First-principles data

crystal; space group; case; functional; remark; result
Mg2GeSe4; Fd-3m; -; PBEsol; without LO-TO splitting; highest-frequency Γ mode without LO–TO splitting 308 1/cm
VPO5; P4/nmm, no. 129; relaxed from P4/nmm; BEEF-vdW; -; "elastic tensor component C33 28.19 GPa; elastic tensor component C44 9.99 GPa; Poisson's ratio from the Hill-averaged bulk and shear moduli 0.257; polycrystalline longitudinal sound velocity 5.619 km/s; aggregate shear-wave velocity V_S 3.212 km/s; θ_D from elastic constants 454.9 K"
Mo3V3Si2; R32, no. 155; [1-100], [0001] shear strain component = +1.8%; r2SCAN; -; "avg. NN distance r_NN 2.443 angstrom; shortest Si–neighbor distance in the first coordination shell 2.614 angstrom; longest Si bond length in the first coordination shell 2.731 angstrom"
AlNiTlF6; P312, no. 149; (0001) biaxial strain, ε = +2.4%; WC; doubtful; average electron effective mass 5.46 m_0